Simulation summary

Formula, Space group, System, Method, Remark, Result
gas-phase reaction Ru(MeCp)(dmpd) → Ru(dmpd) + MeCp, -, "dmpd: 2,4-dimethylpentadienyl", a collision-limit estimate on ωB97M-V//PBE0-D3(BJ), "not checked against measurements; unsure, as CCSD(T) disagrees", "log10(k∞,max/s⁻¹) at 200 °C -36.0; log10(k∞,max/s⁻¹) at 300 °C -25.9; log10(k∞,max/s⁻¹) at 400 °C -18.9"
"fluorinated β-Ga2O3(010), with 11.6 F per nm²", -, "ligand transfer F* + AlCl(CH3)2 → CH3* + AlFCl(CH3), which hands CH3 to a top Ga atom (originally bonded to 3 F and 2 O), 1.37 nm² cell", ωB97M-V//r2SCAN+rVV10, "r2SCAN+rVV10 missed its lab check on barriers; a higher saddle may lie on the way; the saddle covers only a later part of the step; the saddle covers only part of the step; the saddle may be that of another motion; the surface is metastable, as it has a lower form", reverse barrier from the adsorbed products 0.26 eV
amorphous indium-zinc oxide (1:3 In:Zn), -, "O atom (of a hydroxyl; neighbours Zn at 1.98 Å (which has 4 O), Zn at 2.09 Å (4 O), Zn at 2.13 Å (5 O); H at 1.026 Å; 1.03 Å from the defect) at interstitial H (charge +1; as a hydroxyl; nearest metals Zn at 2.3 Å, Zn at 2.3 Å, Zn at 2.5 Å, Zn at 2.5 Å and In at 2.6 Å)", LAK on r2SCAN geometries, such values missed their lab check; a learned potential made the glass, NQCC C_Q for ¹⁷O -3.51 MHz; electric field gradient asymmetry parameter 0.51
Pb-doped polar orthorhombic ZrO2 (Pca2₁) with Pb on 3.12% of cation sites and charge-compensating vacancies on 1.56% of O sites, -, "stress-free, one quasi-random Zr31PbO63 cell, single domain, axis 1 the long one and 3 along the polarization as counted from fluorite", r2SCAN, not checked against measurements, stiffness matrix element C11 336 GPa; stiffness matrix element C22 357 GPa; stiffness matrix element C33 359 GPa; stiffness matrix element C23 117 GPa; stiffness matrix element C13 96 GPa; stiffness matrix element C12 124 GPa
gaseous Co(allyl)(CO)2, -, name: (allyl)dicarbonylcobalt, r2SCAN-D4//ωB97X-D3(BJ), not checked against measurements, electron affinity at the fixed neutral geometry 0.29 eV; vertical electron detachment energy of the anion 2.18 eV
ferroelectric orthorhombic HfO2, -, C_Hf center, HSE06, -, "shortest C–O separation, defect charge 0 1.26 Å; off-center displacement of C (charge state 0) 1.26 Å; shortest C–O separation, defect charge -2 1.29 Å; off-center displacement of C (charge state -2) 1.63 Å; shortest C–O separation, defect charge -3 1.36 Å; off-center displacement of C (charge state -3) 1.57 Å"
RhSi, "Pnma, no. 62", W_Rh center, PBEsol, not checked against measurements, "formation energy relative to the most stable W site in the extreme Rh-rich limit, where a native defect has zero formation energy 2.33 eV; formation energy relative to the most stable W site in the extreme Si-rich limit, where a native defect has zero formation energy 0.00 eV; relative formation energy of W (most stable site = 0) at chemical potentials midway between the two limits 0.00 eV"
a free-standing (010) film of 2 cation layers cut from polar orthorhombic (Pca21) Hf0.5Zr0.5O2, -, "polar axis c, Hf and Zr in alternate planes, with 2 H2O taken up on each face per 27 Å² cell", r2SCAN+rVV10, "this method missed its lab check; rough, as the bare film leaves this phase", total-energy change on adsorption per H2O added to the pristine slab (negative if stabilizing) -1.705 eV
amorphous oxide with a metal composition of In:Ga:Zn = 3:1:1, -, "O atom (bonded to 4 In; 3.77 Å from the defect) at interstitial H (charge +1; as a hydroxyl; nearest metals Ga at 2.5 Å, Zn at 2.6 Å, In at 2.7 Å, In at 2.9 Å and In at 3.1 Å)", r2SCAN, "not checked against measurements; a learned potential made the glass; without the cell's charged background, about 0.2 eV higher per unit of positive charge; with the core hole its sign may differ", initial-state ΔBE(O 1s) vs. the O mean in the defect-free film 0.07 eV; initial-state chemical shift of the O 1s XPS binding energy from the same atom's defect-free value 0.04 eV
Cl⁻ + SnI3⁺ ion-pair channel of gas-phase SnClI3 under electron impact, -, -, B2GP-PLYP-D3(BJ)//ωB97X-D3(BJ), not checked against measurements, 0 K thermochemical threshold energy 7.45 eV
GaInO4Zn, "R3m, no. 160", "W_Zn center, ordered model, charge +4", r2SCAN, -, smallest eigenvalue of the on-site force-constant matrix of W 46.2 eV/Å²; middle eigenvalue of the on-site force-constant matrix of W 64.0 eV/Å²; largest eigenvalue of the on-site force-constant matrix of W 64.0 eV/Å²
alpha-Al2O3, R-3c, "Mg on Al's site next to a vacancy of O, in its lowest form at each charge", r2SCAN, not checked against measurements, "(0/−) level relative to the valence band maximum 3.92 eV; pressure dependence of the (0/-1) level above E_V, d(E_T − E_V)/dP -3 meV/GPa; pressure coefficient of E_C − ε(0/-1) 52 meV/GPa"